Calculated properties

Calculations on a shorted capacitor of wurtzite GaN (0001) between W(110) electrodes (8 cation planes thick, bcc W strained to fit the film, single domain, at the interface that the polarization points away from) with r2SCAN+rVV10 (remark: not checked against measurements; an interface reacted) yield a density of atomic contacts across the interface between film-side N and electrode-side W of 29.7 per nm², a length of the shortest contact between nitrogen in the film and tungsten in the electrode of 1.99 Å, a mean contact distance d(N_film–W_electrode) of 2.20 Å, a density of atomic contacts across the interface between film-side Ga and electrode-side W of 27.4 per nm², a length of the shortest contact between gallium in the film and tungsten in the electrode of 2.60 Å and a mean contact distance d(Ga_film–W_electrode) of 2.90 Å. With r2SCAN+rVV10, we obtain for a shorted capacitor of wurtzite Al0.67Sc0.33N (0001) between W(110) electrodes (6 cation planes thick, ordered alloy with zigzag chains of the rarer cation, bcc W strained to fit the film, abrupt single-domain model, at the interface that the polarization points away from) (remark: not checked against measurements) a density of atomic contacts across the interface between film-side N and electrode-side W of 18.1 per nm², a length of the shortest contact between nitrogen in the film and tungsten in the electrode of 2.05 Å, a mean contact distance d(N_film–W_electrode) of 2.31 Å, a density of atomic contacts across the interface between film-side Al and electrode-side W of 18.1 per nm², a length of the shortest contact between aluminum in the film and tungsten in the electrode of 2.68 Å and a mean contact distance d(Al_film–W_electrode) of 3.05 Å. With r2SCAN+rVV10, we obtain for the W(110)/w-Al<sub>0.75</sub>Sc<sub>0.25</sub>N(0001)/W(110) capacitor in short circuit (8 cation planes thick, ordered alloy with zigzag chains of the rarer cation, bcc W strained to fit the film, abrupt single-domain model, at the interface that the polarization points toward) (remark: not checked against measurements; the electrode is strained by up to 6.7%) a density of atomic contacts across the interface between film-side N and electrode-side W of 1.4 per nm², a length of the shortest contact between nitrogen in the film and tungsten in the electrode of 2.64 Å, a mean contact distance d(N_film–W_electrode) of 2.64 Å, a density of atomic contacts across the interface between film-side Al and electrode-side W of 19.5 per nm², a length of the shortest contact between aluminum in the film and tungsten in the electrode of 2.79 Å and a mean contact distance d(Al_film–W_electrode) of 3.01 Å.